| Crystal | Symmetry | System | Functional | Result |
|---|---|---|---|---|
| MgPt7Ge2(116) slab | No. 139 | terminated by 2 Pt over Ge | r2SCAN meta-GGA | outer atoms move out from slab middle (Pt) -0.16 Å |
| NbRh(101) slab | No. 51 | terminated by Rh over Nb | r2SCAN meta-GGA | outer atoms move out from slab middle (Rh) -0.15 Å |